Simulation summary

crystal; case; theory; remark; ε(+2/+1) − E_VBM (monoclinic HfO2) [eV]; ε(+1/0) − E_VBM (monoclinic HfO2) [eV]
an O vacancy near the interface of monoclinic HfO2(001) on amorphous SiO2; 0.5 Å into the monoclinic HfO2 from interface 2; HSE06 hybrid DFT; "one site in one model; includes a wider rearrangement of the stack; this method missed its lab check"; 3.20; 3.34